ordered In0.5Ga0.5As0.5Sb0.5 (Pmm2) was studied in DFT (PBE), where its enthalpy of formation equals -0.18 eV atom⁻¹.
Within PBE+rVV10L, Hf substituting for Zr in Zr2TiN3 (P-3m1) (1 in 8) is found to have a density of electronic states g(E) within roughly 0.4 eV on either side of the Fermi level of 0.345 states/eV per atom.